Computed values

zinc-blende gallium phosphide, N–Mg complex (N$_\text{P}$–Mg$_\text{Ga}$), charge -1, atom: Mg with 1 N at 2.11 Å and 3 P at 2.52 Å, part of the defect
functional: r²SCAN
ground-state partial charge on magnesium from Bader analysis: 1.58 e

ScAl intermetallic in Pm$\bar{3}$m, No. 221, vacancy-mediated migration of Mg, substituting for Sc, as a complex with a vacant Sc site
functional: r²SCAN
Bader charge of Mg in the lowest-energy configuration: 1.52 e
μ(Mg) in the lowest-energy state: 0 μ_B
defect-induced volume change upon relaxation, lowest-energy state: -12.4 Å3
closest Mg-Al contact in the lowest-energy structure: 2.86 Å
closest Mg-Sc contact in the lowest-energy structure: 3.25 Å

TiSi2 in Cmcm, Mg on Si's site, the lowest of the inequivalent sites
functional: r²SCAN
QTAIM atomic charge q(Mg): 1.54 e
μ(Mg): 0 μ_B
V$_{rel}$: 5.8 Å3
minimum Mg-Si distance: 2.57 Å
minimum Mg-Ti distance: 2.75 Å

niobium nitride (Nb$_4$N$_3$) in I4/mmm, No. 139, Mg interstitial
functional: r²SCAN
QTAIM atomic charge q(Mg): 1.49 e
μ(Mg): 0 μ_B
V$_{rel}$: 14.9 Å3
minimum Mg-N distance: 2.25 Å
minimum Mg-Nb distance: 2.32 Å

bare (110) face of RuAl, Mg atom (bonded to 2 C, and to 2 Ru and 2 Al of the surface) of intact adsorbed MgCp2, surface coverage 1.00 nm⁻²
functional: r²SCAN on r²SCAN+rVV10 geometries
remark: partly dissociated, with a bond stretched by over 18%; at best metastable, as a reacted form is lower
Bader effective charge of magnesium in the ground state: 1.50 e
Bader atomic charge q(Mg) in the core-hole final state, hole charge counted: 1.25 e
increase in the adsorbate's Bader electron population with the core hole (an overestimate of the charge transfer): 1.17

Os in P63/mmc, Mg migration by the vacancy mechanism, on Os's site, paired with a vacancy of Os
functional: r²SCAN
Bader charge of Mg in the lowest-energy configuration: 1.61 e
μ(Mg) in the lowest-energy state: 0 μ_B
defect-induced volume change upon relaxation, lowest-energy state: -2.1 Å3
closest Mg-Os contact in the lowest-energy structure: 2.67 Å

interstitial Mg in amorphous Ga$_2$O$_3$, charge: +2, configurational average over supercells
functional: r²SCAN
remark: a learned potential made the glass
Bader charge of Mg at the migration saddle point: 1.75 e
total magnetic moment at the transition state of migration: 0.0 μ_B
shortest interatomic distance to Mg at the migration transition state: 1.92 Å
network deformation energy of the glass in the activated state of the diffusion hop: 4.10 eV